According to HSE06 on r2SCAN+rVV10 geometries, an unsupported (110) nanosheet comprising 3 cationic layers of m-Hf0.5Zr0.5O2 (P21/c) (Hf and Zr in alternate planes, bare) (remark: not checked against measurements; it may have no barrier to the lower form; only metastable; the k-mesh can miss a band edge) has an electron affinity (EA) from the bulk conduction band minimum, higher-vacuum-level face of 1.23 eV and a depth of the bulk conduction band minimum below vacuum on the lower-vacuum-level side of 1.17 eV.

According to one-shot HSE06 on r2SCAN+rVV10 orbitals and geometries, a free-standing (010) film of 4 cation layers cut from antipolar orthorhombic (Pbca) ZrO2 (indexed on a 10.1 × 5.3 × 5.1 Å cell, bare) (remark: not checked against measurements; the k-mesh can miss a band edge) has a depth of the bulk conduction band minimum below the mean vacuum level of the two faces of 4.05 eV.

According to one-shot HSE06 on r2SCAN+rVV10 orbitals and geometries, a free-standing (101) film of 8 cation layers cut from tetragonal (P42/nmc) HfO2 (indexed on a 3.6 × 3.6 × 5.2 Å cell, bare) (remark: not checked against measurements; the k-mesh can miss a band edge) has a depth of the bulk conduction band minimum below the mean vacuum level of the two faces of 2.00 eV.